[r²SCAN+rVV10] NH₂/NH-terminated β-Si₃N₄(0001) with 6.0 NH₂ nm⁻² and 6.0 NH nm⁻², O atom (in C9H21O3Ti; bonded to C and Ti; one of 3 alike) of the adsorbed product of the step N-H* + Ti(OiPr)4 → N-Ti(OiPr)3* + iPrOH, coverage 0.67 per nm² (remark: the product may have lower forms): oxygen–carbon bond length = 1.41 Å, oxygen–titanium bond length = 1.80 Å, Δz above the uppermost heavy atom of the adsorbate-free surface = 2.9 Å
[r²SCAN+rVV10] adsorbate-free Ru(0001), O atom (bonded to C and Si) of intact adsorbed Si(OEt)4, coverage 0.99 per nm²: oxygen–carbon bond length = 1.43 Å, oxygen–silicon bond length = 1.63 Å, Δz above the uppermost heavy atom of the adsorbate-free surface = 4.5 Å
[r²SCAN+rVV10] pristine RuAl(110), O atom (bonded to C; one of 2 alike) of intact adsorbed Cr(CO)6, coverage 1.00 per nm² (remark: at best metastable, as a reacted form is lower): oxygen–carbon bond length = 1.15 Å, Δz above the uppermost heavy atom of the adsorbate-free surface = 4.5 Å
[r²SCAN+rVV10] bare Ir(111), O atom (bonded to C, and to Ir of the surface) of intact adsorbed COS, coverage 0.98 per nm² (remark: at best metastable, as a reacted form is lower): oxygen–carbon bond length = 1.22 Å, O–Ir(surf) bond length = 2.26 Å, Δz above the uppermost heavy atom of the adsorbate-free surface = 2.2 Å